DFT results

[HSE06] GaBeB (space group F4̄3m): incompressibility = 149 GPa
[GGA-PBEsol] Ga₃AlS₄Te₂ (space group Cm): incompressibility = 27 GPa
[GGA-PBEsol] Cu2ZnIn2Se5 (space group Cm) (remark: without LO-TO splitting): highest Γ-point phonon frequency = 229 cm-1
[HSEsol+SOC] InAu2Sb (space group Pm), -0.75% uniaxial strain along [010] (remark: doubtful: it relaxed to a cell whose proportions differ from the given one's by over 8%): D(E) averaged from about 0.2 eV below to about 0.2 eV above EF = 0.324 states/eV per atom, average vF = 10.11 10⁵ m/s, strain energy Es = 0.156 meV atom⁻¹, axial stress under uniaxial loading (tensile positive) = -0.280 GPa
[PET-MAD-S 1.6 (machine-learned potential)] rock-salt GaN (space group Fm3̄m), [001] axis strained uniaxially by -1%: lattice thermal conductivity (κxx + κyy + κzz)/3 at room temperature = 12.36 W/m-K, κ_lat ⊥ c at room temperature = 12.20 W/m-K, phonon thermal conductivity along the c-axis at room temperature = 12.67 W/m-K, mean κ_lat of the monoisotopic crystal at room temperature = 12.43 W/m-K [experiment: GaN (P63mc): thermal conductivity = 2 W/(cm K) (single crystal, 1e+18 carriers per cm³, in the basal plane, 298 K, n-type, laser flash), thermal conductivity = 2 W/(cm K) (single crystal, 1e+18 carriers per cm³, along c, 298 K, n-type, laser flash); unstrained GaN (P63mc): thermal conductivity = 2 W/(cm K), or 200 W/(m K) (approximate)]
[r²SCAN] Zn₄SSe₂Te (space group R3m): mass density = 6.242 g/cm^3, average nearest-neighbour interatomic distance = 2.637 Å, a = 3.763 Å, c-axis length = 37.69 Å, mean distance between the zinc site and the 6 closest atoms = 2.684 Å
[r²SCAN] Sr₄As₂ClBr (space group P2/m) (remark: doubtful): electron effective mass m* = 0.44 mₑ
[HSE06] La₂Zn₂GeIn (space group Amm2): mean atomic volume = 24.6 Å^3/atom
[vdW-DF-cx] Mg₅Cd₂O₇ (space group R3m): harmonic mean of the directional hole effective masses = 0.914 mₑ
[LDA] ZnSnSeO6 (space group P312): incompressibility = 154 GPa
[HSE06] beta-FeB (space group Pnma): net spin moment = 1.45 μB per atom [experiment: saturation moment per atom = 0.56 μB (extrapolated to 0 K)]
[GGA-PBEsol] Zn₃Mg₂Se₃S₂ (space group Cm): incompressibility = 61 GPa
[GFN1-xTB (tight binding)] Ge2C (space group I-4m2): mean atomic volume = 16.1 Å^3/atom
[GGA-PBEsol] InHf₃B (space group Pm3̄m): intraband plasma frequency ωp (isotropic average) = 3.580 eV, ρ × λ (directional average) = 16.71 10⁻¹⁶ Ω m², Voigt-Reuss-Hill Poisson ratio ν_VRH = 0.219, polycrystalline longitudinal sound velocity = 4.691 km s⁻¹, shear sound speed (polycrystalline) = 2.815 km s⁻¹, Debye temperature derived from elastic moduli = 348.1 K
[r2SCAN+rVV10] Sn₂AuNi (space group P3̄m1): D(E) averaged from about 0.4 eV below to about 0.4 eV above EF = 0.423 states/eV per atom, enthalpy of mixing ΔH_mix from the P63/mmc end members AuSn and NiSn = -30.97 meV atom⁻¹
[r²SCAN] ZrNb2Mo3 (space group P4/mmm): D(E) averaged from about 0.2 eV below to about 0.2 eV above EF = 1.007 states/eV per atom, intraband plasma frequency ωp (isotropic average) = 7.042 eV, unscreened plasma energy in the basal plane = 7.508 eV, ħω_p,c = 6.003 eV, ρ × λ (directional average) = 6.542 10⁻¹⁶ Ω m², basal-plane resistivity scaling figure of merit (ρ0λ) = 5.761 10⁻¹⁶ Ω m²
[MACE-MPA-0 (machine-learned potential)] PdCoB₂ (space group Amm2): formation energy from the elements = -0.09 eV/atom
[HSE06] Al₂Mo₃V₃C₄ (space group P3m1): D(E) averaged from about 0.4 eV below to about 0.4 eV above EF = 0.464 states/eV per atom
[r²SCAN] CoFeB₂ (space group Imm2), at the lattice parameters of FeRuB₂: calculated E_gap = 0.00 eV
[LAK] Ba4Hf3SnO12 (space group P4/mmm): mean atomic volume = 14.7 Å^3/atom
[GGA-PBEsol] La4CuAl (space group P4/mmm): mean atomic volume = 27.1 Å^3/atom
[rigid-ion Morse (force field)] MgAl2O4 (space group Cmcm), +0.5% uniaxial strain along [001]: strain energy Es = 0.197 meV atom⁻¹, axial stress under uniaxial loading (tensile positive) = 1.503 GPa
[PET-MAD-S 1.6 (machine-learned potential)] ZnBa₂O₂I₂ (space group C2/m): incompressibility = 32 GPa
[GGA-PBEsol] tetragonal ZrOS: G_VRH = 96.61 GPa, Young's modulus (Voigt–Reuss–Hill average) = 246.5 GPa, elastic stiffness c11 = 294.2 GPa, elastic stiffness c12 = 137.3 GPa, elastic stiffness c13 = 117.8 GPa